First-principles data

Within r2SCAN+rVV10//rev-vdW-DF2, cyclo[C(CC)CCCHCHCH] adsorbed on Ru(10-15) (remark: the same calculation in rev-vdW-DF2 missed its lab check) is found to have a formation energy (against CH4(g) and H2(g)) of 8.68 eV.
Within r2SCAN+rVV10, the reaction O-MoCl4* + AlMe3 → O-MoMeCl3* + AlMe2Cl (ligand swap with a co-reactant; following O-H* + MoCl5 → O-MoCl4* + HCl; the grafted Mo is bonded to one O of the surface) on α-cristobalite SiO2(101) with 4.9 single Si-OH groups per nm² (surface supercell of 1.63 nm²) (remark: not checked against measurements) is found to have an adsorption energy before reaction (negative if bound) of -0.93 eV, a reaction energy (from the separated reactants to the separated products) of -0.77 eV, a reaction energy (from the separated reactants to the adsorbed products, before desorption) of -1.03 eV and a desorption energy of the gaseous product of 0.26 eV.
Within DFT (LDA), Ca and Hf co-doped wurtzite AlN (16.7% and 16.7% of cation sites, respectively) ((0001) growth plane, -3% biaxial strain, disorder represented by a single quasi-random Al32Ca8Hf8N48 supercell) (remark: the same calculation in r2SCAN+rVV10 missed its lab check) is found to have an electromechanical coupling kt² of 4.6 %.
Within r2SCAN-D4//ωB97X-D3(BJ), gaseous CuHCl (name: chlorohydridocopper) (remark: not checked against measurements; the double hybrid and the other functionals disagree) is found to have a vertical electron affinity of 3.45 eV, an adiabatic electron affinity of 3.42 eV and an anion vertical detachment energy of 3.49 eV.